Simulation summary

r2SCAN+rVV10 gives NaBaAg₂Te₄ [I4mm] an average volume per atom of 29.0 Å3/atom.
r2SCAN+rVV10 predicts that KAmSiS4 [P21] has an average volume per atom of 24.9 Å3/atom.
r2SCAN predicts that ScWCr [Imma] has an average volume per atom of 17.4 Å3/atom.
r2SCAN gives Ba6RhS [R-3] an average volume per atom of 49.6 Å3/atom.
r2SCAN+rVV10 predicts that Mg2PoSe [I-42d] has an average volume per atom of 30.8 Å3/atom.
r2SCAN+U gives La2NiGaO6 [C2/m] an average volume per atom of 11.7 Å3/atom.
r2SCAN+rVV10 predicts that Sr₂ScGaSe₅ [Cmc2₁] has an average volume per atom of 25.6 Å3/atom.
r2SCAN+U+rVV10 predicts that ordered VBr₁.₅Cl₁.₅ [P1] has an average volume per atom of 26.2 Å3/atom.
r2SCAN predicts that EuIrGeH [P4/nmm] has an average volume per atom of 16.7 Å3/atom.
r2SCAN gives SrErIO₆ [P-31c] an average volume per atom of 15.2 Å3/atom.
r2SCAN predicts that Sr₂MgSbO₆ [Fm-3m] has an average volume per atom of 12.8 Å3/atom.
r2SCAN gives TiNb2Au [P4/mmm] an average volume per atom of 17.3 Å3/atom.
r2SCAN+rVV10 predicts that C11H11BrO2 [P-1] has an average volume per atom of 9.9 Å3/atom.
r2SCAN+rVV10 gives C₁₁H₁₆O₈ [P2₁] an average volume per atom of 8.2 Å3/atom.
r2SCAN+rVV10 predicts that Ba₂TaSe₂S₂ [I4/mmm] has an average volume per atom of 27.0 Å3/atom.
r2SCAN gives SrTiH₅ [Pnma] an average volume per atom of 10.7 Å3/atom.